Relaxed structures from a DFT study of C2H5 adsorbed on Mo(110) precovered with 1.7 C6H6 per nm²

They can include metastable forms and reference structures, such as a clean host or a free molecule. Learned potentials proposed many of the starting structures, and made any amorphous part.

A slab (C20H23Mo100), relaxed in rev-vdW-DF2 with the first 50 atoms held:
143
Lattice="13.6343 0 0 -4.5448 12.8545 0 0 0 22.5" pbc="T T F"
Mo 0 0 6
Mo 2.727 0 6
Mo 5.454 0 6
Mo 8.181 0 6
Mo 10.907 0 6
Mo -0.909 2.571 6
Mo 1.818 2.571 6
Mo 4.545 2.571 6
Mo 7.272 2.571 6
Mo 9.998 2.571 6
Mo -1.818 5.142 6
Mo 0.909 5.142 6
Mo 3.636 5.142 6
Mo 6.363 5.142 6
Mo 9.089 5.142 6
Mo -2.727 7.713 6
Mo 0 7.713 6
Mo 2.727 7.713 6
Mo 5.454 7.713 6
Mo 8.181 7.713 6
Mo -3.636 10.284 6
Mo -0.909 10.284 6
Mo 1.818 10.284 6
Mo 4.545 10.284 6
Mo 7.272 10.284 6
Mo 0.909 1.286 8.226
Mo 3.636 1.286 8.226
Mo 6.363 1.286 8.226
Mo 9.089 1.286 8.226
Mo 11.816 1.286 8.226
Mo 0 3.856 8.226
Mo 2.727 3.856 8.226
Mo 5.454 3.856 8.226
Mo 8.181 3.856 8.226
Mo 10.907 3.856 8.226
Mo -0.909 6.427 8.226
Mo 1.818 6.427 8.226
Mo 4.545 6.427 8.226
Mo 7.272 6.427 8.226
Mo 9.999 6.427 8.226
Mo -1.818 8.998 8.226
Mo 0.909 8.998 8.226
Mo 3.636 8.998 8.226
Mo 6.363 8.998 8.226
Mo 9.089 8.998 8.226
Mo -2.727 11.569 8.226
Mo 0 11.569 8.226
Mo 2.727 11.569 8.226
Mo 5.454 11.569 8.226
Mo 8.181 11.569 8.226
Mo 8.188 -0.001 10.441
Mo 4.542 2.567 10.425
Mo 10.006 2.567 10.435
Mo -1.815 5.137 10.44
Mo 6.366 5.153 10.438
Mo 0.013 7.714 10.429
Mo 4.539 10.275 10.444
Mo -1.815 12.846 10.431
Mo 0.015 0.002 10.454
Mo 5.449 0.016 10.46
Mo 10.922 0.007 10.457
Mo 1.812 2.582 10.483
Mo 7.265 2.571 10.469
Mo 12.706 2.583 10.452
Mo 3.646 5.118 10.462
Mo 9.085 5.143 10.476
Mo 0.9 5.155 10.453
Mo -2.723 7.713 10.473
Mo 2.746 7.69 10.468
Mo 5.465 7.706 10.45
Mo 8.174 7.731 10.457
Mo -0.927 10.283 10.454
Mo 1.8 10.288 10.458
Mo 7.274 10.283 10.464
Mo 9.981 10.277 10.46
Mo 6.387 1.234 12.579
Mo 0.883 1.298 12.576
Mo 9.085 1.286 12.595
Mo 11.827 1.253 12.593
Mo 8.204 3.778 12.586
Mo 2.729 3.886 12.579
Mo 1.811 6.439 12.579
Mo 9.963 6.425 12.559
Mo -1.777 8.998 12.558
Mo 0.925 8.993 12.571
Mo 3.652 9.026 12.588
Mo 6.349 9.06 12.602
Mo 2.751 11.552 12.599
Mo 5.384 11.618 12.582
Mo 8.133 11.566 12.61
Mo 3.651 1.259 12.659
Mo 5.45 3.847 12.653
Mo 10.922 3.862 12.708
Mo -0.902 6.422 12.677
Mo 7.241 6.398 12.688
Mo 4.529 6.455 12.747
Mo 9.082 9.006 12.688
Mo 0.033 11.539 12.741
Mo -2.694 11.577 12.665
Mo 0.033 3.839 12.754
C 7.891 9.896 14.401
C 2.079 0.535 14.59
C 6.955 4.485 14.601
C 11.114 5.612 14.626
H 9.712 8.565 14.608
H 6.838 9.597 14.678
H 7.912 10.995 14.684
C 4.528 0.283 14.836
C 3.381 1.149 14.845
H 1.2 1.168 14.848
C 5.653 3.873 14.841
C 4.501 4.733 14.777
C 12.183 3.396 14.895
H 7.818 3.829 14.854
C -0.133 4.011 14.938
C 10.988 4.183 14.902
C -0.057 5.465 14.862
C 7.146 5.911 14.878
C 4.644 6.179 14.932
H 10.219 6.218 14.877
C -1.239 6.274 14.869
C 5.977 6.732 14.948
C -1.493 11.13 14.875
C -0.156 11.692 14.93
C -2.656 11.964 14.854
H 3.531 4.314 15.087
H 5.491 0.692 15.167
H 12.11 2.354 15.228
H 0.879 5.928 15.199
C 8.904 9.118 15.229
H -1.603 10.094 15.221
H 3.437 2.12 15.341
H 5.589 2.891 15.311
H -1.212 7.264 15.331
H 6.075 7.748 15.334
H -3.579 11.639 15.333
H 10.088 3.788 15.374
H 8.053 6.232 15.394
H 3.842 6.742 15.414
H 0.639 11.12 15.412
H 0.671 3.477 15.451
H 8.436 8.32 15.82
H 9.501 9.758 15.894

A slab (C20H23Mo100), relaxed in rev-vdW-DF2 with the first 50 atoms held:
143
Lattice="13.6343 0 0 -4.5448 12.8545 0 0 0 22.5" pbc="T T F"
Mo 0 0 6
Mo 2.727 0 6
Mo 5.454 0 6
Mo 8.181 0 6
Mo 10.907 0 6
Mo -0.909 2.571 6
Mo 1.818 2.571 6
Mo 4.545 2.571 6
Mo 7.272 2.571 6
Mo 9.998 2.571 6
Mo -1.818 5.142 6
Mo 0.909 5.142 6
Mo 3.636 5.142 6
Mo 6.363 5.142 6
Mo 9.089 5.142 6
Mo -2.727 7.713 6
Mo 0 7.713 6
Mo 2.727 7.713 6
Mo 5.454 7.713 6
Mo 8.181 7.713 6
Mo -3.636 10.284 6
Mo -0.909 10.284 6
Mo 1.818 10.284 6
Mo 4.545 10.284 6
Mo 7.272 10.284 6
Mo 0.909 1.286 8.226
Mo 3.636 1.286 8.226
Mo 6.363 1.286 8.226
Mo 9.089 1.286 8.226
Mo 11.816 1.286 8.226
Mo 0 3.856 8.226
Mo 2.727 3.856 8.226
Mo 5.454 3.856 8.226
Mo 8.181 3.856 8.226
Mo 10.907 3.856 8.226
Mo -0.909 6.427 8.226
Mo 1.818 6.427 8.226
Mo 4.545 6.427 8.226
Mo 7.272 6.427 8.226
Mo 9.999 6.427 8.226
Mo -1.818 8.998 8.226
Mo 0.909 8.998 8.226
Mo 3.636 8.998 8.226
Mo 6.363 8.998 8.226
Mo 9.089 8.998 8.226
Mo -2.727 11.569 8.226
Mo 0 11.569 8.226
Mo 2.727 11.569 8.226
Mo 5.454 11.569 8.226
Mo 8.181 11.569 8.226
Mo 0.009 0.019 10.436
Mo 8.18 0.015 10.434
Mo 4.529 2.564 10.432
Mo 10 2.563 10.438
Mo -1.817 5.136 10.437
Mo 6.364 5.155 10.444
Mo 0.004 7.712 10.424
Mo 5.466 7.702 10.442
Mo 1.816 10.285 10.435
Mo 10.919 0.002 10.466
Mo 1.795 2.593 10.47
Mo 7.258 2.578 10.471
Mo 12.705 2.581 10.46
Mo 3.648 5.125 10.457
Mo 9.084 5.143 10.479
Mo 0.903 5.162 10.459
Mo -2.727 7.716 10.474
Mo 2.733 7.701 10.483
Mo 8.175 7.733 10.459
Mo -0.903 10.264 10.46
Mo 4.534 10.284 10.456
Mo 7.269 10.278 10.456
Mo 9.979 10.289 10.464
Mo -1.802 12.841 10.461
Mo 0.927 12.852 10.459
Mo 0.909 1.26 12.584
Mo 3.62 1.29 12.563
Mo 6.325 1.27 12.579
Mo 9.08 1.288 12.58
Mo 11.84 1.266 12.589
Mo 8.204 3.782 12.587
Mo 2.737 3.852 12.595
Mo 1.82 6.413 12.569
Mo 9.964 6.431 12.561
Mo -1.832 9.041 12.56
Mo 3.692 8.99 12.586
Mo 6.361 9.07 12.605
Mo -2.739 11.589 12.577
Mo 5.41 11.629 12.564
Mo 8.16 11.565 12.629
Mo 0.029 3.841 12.745
Mo 5.453 3.845 12.677
Mo 10.915 3.864 12.709
Mo -0.901 6.42 12.655
Mo 7.237 6.402 12.687
Mo 0.901 9.02 12.662
Mo 9.084 9.008 12.704
Mo -0.029 11.583 12.747
Mo 2.71 11.564 12.689
Mo 4.524 6.452 12.751
C 7.898 9.92 14.409
C 6.953 4.47 14.611
C 11.137 5.623 14.616
H 9.719 8.599 14.645
C 2.525 9.799 14.605
H 6.851 9.604 14.691
H 7.902 11.023 14.68
C 4.497 4.705 14.802
C -0.036 5.449 14.829
C -1.207 6.28 14.845
C 1.23 9.158 14.847
C 12.184 3.396 14.896
H 7.823 3.821 14.856
C 5.656 3.858 14.869
C -0.128 3.998 14.928
C 10.998 4.196 14.902
C 7.139 5.901 14.875
C 4.632 6.156 14.938
H 10.251 6.239 14.875
C 5.965 6.716 14.95
H 3.414 9.174 14.851
C 0.07 10.004 14.859
C 2.689 11.223 14.882
C 0.185 11.449 14.938
C 1.513 12.04 14.878
H 3.536 4.271 15.115
H 6.152 0.224 15.218
H 12.105 2.357 15.234
H 0.913 5.894 15.16
H -0.883 9.575 15.194
H 5.585 2.862 15.308
H -1.174 7.253 15.34
H 6.062 7.732 15.335
H 1.191 8.182 15.336
C 8.933 9.188 15.255
H 3.611 11.594 15.332
H 0.682 3.45 15.415
H 10.096 3.814 15.381
H 8.044 6.232 15.388
H 3.836 6.709 15.445
H -0.623 12.016 15.405
H 9.546 9.881 15.85
H 8.482 8.426 15.907

A slab (C20H23Mo100), relaxed in rev-vdW-DF2 with the first 50 atoms held:
143
Lattice="13.6343 0 0 -4.5448 12.8545 0 0 0 22.5" pbc="T T F"
Mo 0 0 6
Mo 2.727 0 6
Mo 5.454 0 6
Mo 8.181 0 6
Mo 10.907 0 6
Mo -0.909 2.571 6
Mo 1.818 2.571 6
Mo 4.545 2.571 6
Mo 7.272 2.571 6
Mo 9.998 2.571 6
Mo -1.818 5.142 6
Mo 0.909 5.142 6
Mo 3.636 5.142 6
Mo 6.363 5.142 6
Mo 9.089 5.142 6
Mo -2.727 7.713 6
Mo 0 7.713 6
Mo 2.727 7.713 6
Mo 5.454 7.713 6
Mo 8.181 7.713 6
Mo -3.636 10.284 6
Mo -0.909 10.284 6
Mo 1.818 10.284 6
Mo 4.545 10.284 6
Mo 7.272 10.284 6
Mo 0.909 1.286 8.226
Mo 3.636 1.286 8.226
Mo 6.363 1.286 8.226
Mo 9.089 1.286 8.226
Mo 11.816 1.286 8.226
Mo 0 3.856 8.226
Mo 2.727 3.856 8.226
Mo 5.454 3.856 8.226
Mo 8.181 3.856 8.226
Mo 10.907 3.856 8.226
Mo -0.909 6.427 8.226
Mo 1.818 6.427 8.226
Mo 4.545 6.427 8.226
Mo 7.272 6.427 8.226
Mo 9.999 6.427 8.226
Mo -1.818 8.998 8.226
Mo 0.909 8.998 8.226
Mo 3.636 8.998 8.226
Mo 6.363 8.998 8.226
Mo 9.089 8.998 8.226
Mo -2.727 11.569 8.226
Mo 0 11.569 8.226
Mo 2.727 11.569 8.226
Mo 5.454 11.569 8.226
Mo 8.181 11.569 8.226
Mo 2.727 0.001 10.444
Mo 8.17 0.009 10.448
Mo 4.551 2.563 10.441
Mo 10.011 2.556 10.446
Mo 6.364 5.134 10.43
Mo 0.001 7.698 10.441
Mo 2.707 7.718 10.439
Mo 8.187 7.705 10.439
Mo -3.626 10.289 10.44
Mo 1.828 10.283 10.439
Mo 5.452 0 10.485
Mo 13.63 0.004 10.455
Mo -0.905 2.562 10.452
Mo 1.839 2.571 10.458
Mo 7.268 2.586 10.47
Mo 0.919 5.13 10.451
Mo 3.656 5.138 10.465
Mo 9.074 5.142 10.46
Mo 11.804 5.154 10.465
Mo 5.446 7.713 10.476
Mo 10.899 7.73 10.466
Mo -0.891 10.268 10.47
Mo 4.534 10.307 10.45
Mo 7.28 10.265 10.454
Mo 6.369 12.843 10.471
Mo 4.555 6.452 12.548
Mo 0.867 1.249 12.589
Mo 6.382 1.29 12.648
Mo 9.09 1.283 12.567
Mo 8.256 3.843 12.562
Mo 10.938 3.845 12.575
Mo -0.007 3.864 12.575
Mo 2.707 3.869 12.647
Mo -0.893 6.42 12.569
Mo 1.831 6.419 12.586
Mo -1.811 8.956 12.59
Mo 6.368 9.047 12.573
Mo -2.686 11.519 12.555
Mo -0.039 11.549 12.583
Mo 5.46 11.562 12.575
Mo 8.214 11.599 12.605
Mo 3.602 1.278 12.736
Mo 11.82 1.282 12.71
Mo 5.468 3.874 12.689
Mo 7.303 6.426 12.657
Mo 10.024 6.406 12.748
Mo 0.918 8.989 12.685
Mo 3.668 8.963 12.728
Mo 9.089 9.008 12.706
Mo 2.733 11.528 12.7
C 13.033 0.425 14.417
H 11.194 1.724 14.65
C 7.547 8.302 14.607
C 1.113 10.652 14.635
H 0.441 0.776 14.683
H 8.492 12.181 14.687
C 5.096 1.305 14.78
C 5.979 2.468 14.754
C 3.127 2.811 14.797
C 4.01 3.968 14.778
C 7.324 6.87 14.84
C 2.114 8.392 14.796
C 3.673 1.484 14.945
C 5.434 3.795 14.906
C 8.474 6.014 14.874
C 9.82 6.557 14.938
C 9.986 7.999 14.872
C 8.854 8.879 14.898
C 3.454 8.969 14.912
H 6.686 8.961 14.859
C 0.943 9.222 14.873
C 3.571 10.412 14.891
H 0.226 11.262 14.905
C 2.422 11.267 14.881
H 7.008 2.328 15.1
H 2.103 2.963 15.148
H 3.598 4.924 15.114
H 2.007 7.343 15.11
H 5.502 0.383 15.188
H 8.349 4.982 15.222
H -2.682 8.4 15.202
H 4.52 10.84 15.234
C 11.998 1.161 15.259
H 6.398 6.558 15.328
H 0.034 8.843 15.343
H 6.024 4.558 15.412
H 10.606 5.956 15.401
H 4.233 8.388 15.412
H 8.938 9.86 15.368
H 2.503 12.227 15.394
H 3.098 0.723 15.475
H 11.404 0.477 15.883
H 12.445 1.958 15.871
